Formula, Symmetry, Method, Result
Sr2Pd4Bi3Sb, P-4m2, r2SCAN+rVV10, bare plasma frequency ω_pl 3.70 eV; √⟨v_F²⟩ 5.37 ×10⁵ m/s; resistivity–mean free path product (ρλ) 21.5 ×10⁻¹⁶ Ω m²; lowest Drude plasma frequency 2.11 eV; largest intraband plasma frequency 4.28 eV; resistivity scaling figure of merit ρλ for the best axis 16.6 ×10⁻¹⁶ Ω m²
YNi2RuGa4, R-3m, DFT (r2SCAN), bare plasma frequency ω_pl 4.00 eV; √⟨v_F²⟩ 4.80 ×10⁵ m/s; resistivity–mean free path product (ρλ) 15.6 ×10⁻¹⁶ Ω m²; lowest Drude plasma frequency 2.30 eV; largest intraband plasma frequency 4.62 eV; resistivity scaling figure of merit ρλ for the best axis 11.8 ×10⁻¹⁶ Ω m²
Sr2Cu4AuGe3, P-4m2, DFT (r2SCAN), bare plasma frequency ω_pl 4.57 eV; √⟨v_F²⟩ 6.31 ×10⁵ m/s; resistivity–mean free path product (ρλ) 15.7 ×10⁻¹⁶ Ω m²; lowest Drude plasma frequency 2.53 eV; largest intraband plasma frequency 5.31 eV; resistivity scaling figure of merit ρλ for the best axis 12.0 ×10⁻¹⁶ Ω m²
Ba2Ag12Sb7, P-3, DFT (r2SCAN), bare plasma frequency ω_pl 2.48 eV; √⟨v_F²⟩ 4.00 ×10⁵ m/s; resistivity–mean free path product (ρλ) 35.0 ×10⁻¹⁶ Ω m²; lowest Drude plasma frequency 2.45 eV; largest intraband plasma frequency 2.54 eV; resistivity scaling figure of merit ρλ for the best axis 31.5 ×10⁻¹⁶ Ω m²
RhPd8Pt2, C2/m, DFT (r2SCAN), bare plasma frequency ω_pl 5.24 eV; √⟨v_F²⟩ 3.71 ×10⁵ m/s; resistivity–mean free path product (ρλ) 8.57 ×10⁻¹⁶ Ω m²; lowest Drude plasma frequency 4.89 eV; largest intraband plasma frequency 5.70 eV; resistivity scaling figure of merit ρλ for the best axis 7.29 ×10⁻¹⁶ Ω m²
BaMoCoP2, I-4m2, DFT (r2SCAN), bare plasma frequency ω_pl 1.85 eV; √⟨v_F²⟩ 2.00 ×10⁵ m/s; resistivity–mean free path product (ρλ) 31.4 ×10⁻¹⁶ Ω m²; lowest Drude plasma frequency 1.11 eV; largest intraband plasma frequency 2.13 eV; resistivity scaling figure of merit ρλ for the best axis 24.6 ×10⁻¹⁶ Ω m²
HfPdAs2, P4/nmm, DFT (r2SCAN), bare plasma frequency ω_pl 5.03 eV; √⟨v_F²⟩ 5.15 ×10⁵ m/s; resistivity–mean free path product (ρλ) 13.7 ×10⁻¹⁶ Ω m²; lowest Drude plasma frequency 3.50 eV; largest intraband plasma frequency 5.64 eV; resistivity scaling figure of merit ρλ for the best axis 11.2 ×10⁻¹⁶ Ω m²
HfZr3Co8, R3m, DFT (r2SCAN), bare plasma frequency ω_pl 2.99 eV; √⟨v_F²⟩ 2.94 ×10⁵ m/s; resistivity–mean free path product (ρλ) 17.6 ×10⁻¹⁶ Ω m²; lowest Drude plasma frequency 2.93 eV; largest intraband plasma frequency 3.02 eV; resistivity scaling figure of merit ρλ for the best axis 17.3 ×10⁻¹⁶ Ω m²
HfZrIr, Pnma, DFT (r2SCAN), bare plasma frequency ω_pl 3.12 eV; √⟨v_F²⟩ 3.22 ×10⁵ m/s; resistivity–mean free path product (ρλ) 18.9 ×10⁻¹⁶ Ω m²; lowest Drude plasma frequency 2.77 eV; largest intraband plasma frequency 3.36 eV; resistivity scaling figure of merit ρλ for the best axis 15.9 ×10⁻¹⁶ Ω m²
BaAu2SnBi, P2_1/m, r2SCAN+rVV10, bare plasma frequency ω_pl 3.83 eV; √⟨v_F²⟩ 6.51 ×10⁵ m/s; resistivity–mean free path product (ρλ) 23.1 ×10⁻¹⁶ Ω m²; lowest Drude plasma frequency 3.03 eV; largest intraband plasma frequency 4.25 eV; resistivity scaling figure of merit ρλ for the best axis 19.2 ×10⁻¹⁶ Ω m²
ZrCoC, P-62m, DFT (r2SCAN), bare plasma frequency ω_pl 1.94 eV; √⟨v_F²⟩ 2.72 ×10⁵ m/s; resistivity–mean free path product (ρλ) 38.5 ×10⁻¹⁶ Ω m²; lowest Drude plasma frequency 1.78 eV; largest intraband plasma frequency 2.23 eV; resistivity scaling figure of merit ρλ for the best axis 31.6 ×10⁻¹⁶ Ω m²
SrPdScSe3, Cmcm, DFT (r2SCAN), bare plasma frequency ω_pl 2.01 eV; √⟨v_F²⟩ 2.61 ×10⁵ m/s; resistivity–mean free path product (ρλ) 34.3 ×10⁻¹⁶ Ω m²; lowest Drude plasma frequency 0.98 eV; largest intraband plasma frequency 2.44 eV; resistivity scaling figure of merit ρλ for the best axis 22.9 ×10⁻¹⁶ Ω m²
Y6In2ON, Fm-3m, DFT (r2SCAN), bare plasma frequency ω_pl 3.19 eV; √⟨v_F²⟩ 4.20 ×10⁵ m/s; resistivity–mean free path product (ρλ) 21.4 ×10⁻¹⁶ Ω m²
Y8NSe3S3, R-3m, DFT (r2SCAN), bare plasma frequency ω_pl 2.42 eV; √⟨v_F²⟩ 4.17 ×10⁵ m/s; resistivity–mean free path product (ρλ) 37.3 ×10⁻¹⁶ Ω m²; lowest Drude plasma frequency 1.65 eV; largest intraband plasma frequency 2.72 eV; resistivity scaling figure of merit ρλ for the best axis 29.5 ×10⁻¹⁶ Ω m²
PtZnBi, F-43m, DFT (r2SCAN), bare plasma frequency ω_pl 6.27 eV; √⟨v_F²⟩ 10.1 ×10⁵ m/s; resistivity–mean free path product (ρλ) 12.9 ×10⁻¹⁶ Ω m²
Mg3ZrPt4, P4/mmm, DFT (r2SCAN), bare plasma frequency ω_pl 4.94 eV; √⟨v_F²⟩ 6.98 ×10⁵ m/s; resistivity–mean free path product (ρλ) 15.3 ×10⁻¹⁶ Ω m²; lowest Drude plasma frequency 4.64 eV; largest intraband plasma frequency 5.50 eV; resistivity scaling figure of merit ρλ for the best axis 14.5 ×10⁻¹⁶ Ω m²
Rb4CoH6, Im-3m, DFT (r2SCAN), bare plasma frequency ω_pl 2.21 eV; √⟨v_F²⟩ 5.22 ×10⁵ m/s; resistivity–mean free path product (ρλ) 52.3 ×10⁻¹⁶ Ω m²
Ca4Mg3Au, P4/mmm, DFT (r2SCAN), bare plasma frequency ω_pl 4.97 eV; √⟨v_F²⟩ 6.10 ×10⁵ m/s; resistivity–mean free path product (ρλ) 13.7 ×10⁻¹⁶ Ω m²; lowest Drude plasma frequency 4.79 eV; largest intraband plasma frequency 5.05 eV; resistivity scaling figure of merit ρλ for the best axis 13.0 ×10⁻¹⁶ Ω m²
LaAgSi2, Cmcm, DFT (r2SCAN), bare plasma frequency ω_pl 3.60 eV; √⟨v_F²⟩ 6.19 ×10⁵ m/s; resistivity–mean free path product (ρλ) 24.8 ×10⁻¹⁶ Ω m²; lowest Drude plasma frequency 3.32 eV; largest intraband plasma frequency 4.03 eV; resistivity scaling figure of merit ρλ for the best axis 21.6 ×10⁻¹⁶ Ω m²
Pd2Hg5, P4/mbm, DFT (r2SCAN), bare plasma frequency ω_pl 5.31 eV; √⟨v_F²⟩ 7.09 ×10⁵ m/s; resistivity–mean free path product (ρλ) 13.8 ×10⁻¹⁶ Ω m²; lowest Drude plasma frequency 5.21 eV; largest intraband plasma frequency 5.36 eV; resistivity scaling figure of merit ρλ for the best axis 12.5 ×10⁻¹⁶ Ω m²
Ho5Mg24, I-43m, DFT (r2SCAN), bare plasma frequency ω_pl 2.72 eV; √⟨v_F²⟩ 3.28 ×10⁵ m/s; resistivity–mean free path product (ρλ) 25.5 ×10⁻¹⁶ Ω m²
Sr2Cu4Al5, Fmmm, DFT (r2SCAN), bare plasma frequency ω_pl 4.44 eV; √⟨v_F²⟩ 6.33 ×10⁵ m/s; resistivity–mean free path product (ρλ) 17.0 ×10⁻¹⁶ Ω m²; lowest Drude plasma frequency 4.33 eV; largest intraband plasma frequency 4.53 eV; resistivity scaling figure of merit ρλ for the best axis 16.3 ×10⁻¹⁶ Ω m²
La2Ag6Ga3, P-62m, DFT (r2SCAN), bare plasma frequency ω_pl 3.55 eV; √⟨v_F²⟩ 4.96 ×10⁵ m/s; resistivity–mean free path product (ρλ) 20.1 ×10⁻¹⁶ Ω m²; lowest Drude plasma frequency 3.26 eV; largest intraband plasma frequency 4.06 eV; resistivity scaling figure of merit ρλ for the best axis 15.1 ×10⁻¹⁶ Ω m²
CsCl-type NiAl, -, DFT (r2SCAN), bare plasma frequency ω_pl 7.31 eV; √⟨v_F²⟩ 7.80 ×10⁵ m/s; resistivity–mean free path product (ρλ) 7.29 ×10⁻¹⁶ Ω m²